When 1L-ZrSe₂ supported on Au(111) is calculated with r²SCAN+rVV10, the unrelaxed work of separation is 0.643 J/m², the spacing is 2.752 Å, the work function of the contact is 5.266 eV and the change of vacuum level on adding the sheet is -0.177 eV.
We ran r²SCAN on PdTe2 on SiGe(110) and found that its interface energy is 0.62 J/m².
We ran r²SCAN+rVV10 on I4/mmm In(110) on R-3c AlF3(10-14) and found that its shortest distance across is 3.12 Å and its interface dipole is -0.46 eV.
When a film of CuAl(112̄) on CuInTe₂(110) is calculated with r²SCAN+rVV10, the shortest distance across is 2.47 Å and the interface dipole is -0.08 eV.
We ran r²SCAN with HSE06 band edges on crystalline TaAlC2 on amorphous ZrO2 (remark: a learned potential made the glass; doubtful) and found that its hole barrier is 3.474 eV.
We ran HSE06 + SOC on InP/In₀.₃₁₂₅Ga₀.₆₈₇₅As grown on In₀.₄₃₇₅Ga₀.₅₆₂₅As(001) and found that its electron barrier from the first layer into the second is -0.252 eV, its hole barrier from the first layer into the second is -0.460 eV, its computed first layer's gap is 1.396 eV and its computed second layer's gap is 0.685 eV.
We ran r²SCAN+rVV10 on a film of Co₂FeSi(111) on Ta₂GaC(0001) and found that its work of separation is 5.19 J/m², its shortest distance across is 2.33 Å and its contact potential is -0.69 eV.
We ran r²SCAN with HSE06 band edges on Hf₃Mg deposited on amorphous Al₂O₃ (remark: a learned potential made the glass; doubtful) and found that its hole barrier is 4.759 eV.
When P63/mmc Sc2O2S(0001) on P-4m2 CdZnTe2(112) [zincblende (110)] is calculated with r²SCAN+rVV10, the work of separation is 0.30 J/m², the shortest distance across is 2.00 Å and the interface dipole is -0.56 eV.
When Pm-3m ThTe(111) on P63/mmc InSe(0001) is calculated with r²SCAN+rVV10 (remark: this method failed a lab check: work of separation), the work of separation is 2.29 J/m².
When Fm-3m NiO(100) on Fm-3m CaSe(100) is calculated with r²SCAN+rVV10 with HSE06 band edges, the valence offset (film less substrate) is -1.33 eV and the conduction offset (film less substrate) is 0.45 eV.
We ran r²SCAN on O-terminated diamond(001) contacted by ZrB₂ and found that its interface energy is -3.05 J/m².